[r²SCAN] cubic diamond (C), substitutional Au dopant, charge state -1, 2 unpaired electrons (remark: rough, as its spin state depends on the k-points): on-site force constant of Au (softest direction) = 37.0 eV/Å², on-site force constant of Au (intermediate direction) = 37.0 eV/Å², on-site force constant of Au (stiffest direction) = 47.7 eV/Å²
[HSE] α-Al2O3 [R-3c], Au on Al's site, charge -2, Au relaxed off the site: on-site force constant of Au (softest direction) = 6.4 eV/Å², on-site force constant of Au (intermediate direction) = 17.6 eV/Å², on-site force constant of Au (stiffest direction) = 17.6 eV/Å²